Calculated properties

Calculations on monoclinic CsCuCoF₆ (#15) with r²SCAN+U yield a formation energy of -2.33 eV/atom. Calculations on tetragonal TiGe₅ (#140) with r2SCAN yield a formation energy of 0.04 eV/atom. Calculations on Ru2OsO6 (P42/mnm) with r2SCAN yield a formation energy of -1.17 eV/atom. With r2SCAN, we obtain for triclinic ordered CaSn₀.₅Si₀.₅Te₃ (#2) a formation energy of -0.82 eV/atom. With r2SCAN, we obtain for monoclinic Sr₂YBiSe₅ (#5) a formation energy of -1.73 eV/atom. With r²SCAN+rVV10, we obtain for tetragonal Ba₄Sb₂S (#122) a formation energy of -1.61 eV/atom. Calculations on rhombohedral MgW₃N₆ (#160) with r2SCAN yield a formation energy of -0.65 eV/atom. With r2SCAN, we obtain for LiTa2H6 (R-3m) a formation energy of -0.24 eV/atom. Calculations on Y2CoSnO6 (P21/c) with r²SCAN+U+rVV10 yield a formation energy of -2.83 eV/atom. With r2SCAN, we obtain for LaScHfO5 (C2/m) a formation energy of -3.73 eV/atom. With r²SCAN+rVV10, we obtain for rhombohedral InTaF₈ (#166) a formation energy of -3.09 eV/atom. With r2SCAN, we obtain for ZrMn2GaGe (I4mm) a formation energy of -0.39 eV/atom. Calculations on rhombohedral AgInF₄ (#166) with r2SCAN yield a formation energy of -2.24 eV/atom. With r²SCAN+rVV10, we obtain for orthorhombic ZrMnP₂S (#57) a formation energy of -0.91 eV/atom. With r²SCAN+rVV10, we obtain for monoclinic TiTa₂O₇ (#15) a formation energy of -3.19 eV/atom. With r²SCAN+rVV10, we obtain for rhombohedral Sn₂RuSe₆ (#148) a formation energy of -0.26 eV/atom. With r2SCAN, we obtain for tetragonal Ni₉Pt (#123) a formation energy of 0.01 eV/atom. In the lab, Pt0.1Ni0.9 (alloy, Fm-3m) shows a formation enthalpy of -2.72 kJ/mol (298 K, solid solution, from solid Pt and Ni). Calculations on tetragonal Pa₂AlC₂ (#139) with r2SCAN yield a formation energy of -0.51 eV/atom. Calculations on tetragonal Mo₉Ge (#88) with r2SCAN yield a formation energy of 0.01 eV/atom. With r2SCAN, we obtain for trigonal PtHfIrO₆ (#149) a formation energy of -1.60 eV/atom. Calculations on monoclinic Au₂GaSi₂ (#11) with r2SCAN yield a formation energy of -0.09 eV/atom. With PBEsol, we obtain for cubic Ni₂AlSi (#225) a formation energy of -0.59 eV/atom. Calculations on SiB2O5 (C2221) with r²SCAN+rVV10 yield a formation energy of -2.71 eV/atom. Calculations on orthorhombic BaY₂TiO₆ (#62) with r2SCAN yield a formation energy of -3.59 eV/atom. Calculations on Bi2Cu2O5 (Pbcm) with r²SCAN+rVV10 yield a formation energy of -1.09 eV/atom. Calculations on perovskite CaNbO₃ with r2SCAN yield a formation energy of -3.06 eV/atom. With r²SCAN+rVV10, we obtain for TaSbS4 (C2/m) a formation energy of -0.75 eV/atom. With r²SCAN+U+rVV10, we obtain for triclinic CrTiF₈ (#2) a formation energy of -3.08 eV/atom. With r2SCAN, we obtain for tetragonal Li₃La₂V₄O₁₂ (#131) a formation energy of -2.87 eV/atom. With r²SCAN+rVV10, we obtain for rhombohedral NiGaTe₂ (#166) a formation energy of -0.30 eV/atom. With r2SCAN, we obtain for orthorhombic MoNi₂Cu (#59) a formation energy of 0.07 eV/atom. With r2SCAN, we obtain for orthorhombic LiScNb₂Fe₄P₄ (#51) a formation energy of -0.75 eV/atom.